With r2SCAN+rVV10, we obtain for a neutral vacant bismuth site (Va_Bi) in LaGaBi2 intermetallic [P6/mmm] (1b site (0, 0, 0.5), under Bi-rich conditions) an E_form of 0.82 eV.
With DFT (r2SCAN), we obtain for the (10-14) surface plane of LiSbF6 (lithium hexafluoroantimonate(V)) [R-3] (terminated by F over F, from the bulk band edges) a CBM depth below vacuum of 4.95 eV.